Computed values

| compound | theory | remark | electron barrier [eV] | hole barrier [eV] |
|---|---|---|---|---|
| Zr(10-10) [P6_3/mmc] deposited on HfZrO4(001) [P2_1] [ferroelectric hafnia (100)] | r²SCAN+rVV10 with HSE06 band edges | this method failed a lab check: a barrier's change between two metals on one substrate | 1.19 | 4.53 |
| In contact on InGaAs2(001) | r²SCAN with HSE06 band edges | this method failed a lab check: a barrier's change between two contacts on one III–V crystal; this method failed a lab check: a barrier's change between two nitrides or other such compounds on Si or Ge | 0.09 | 0.42 |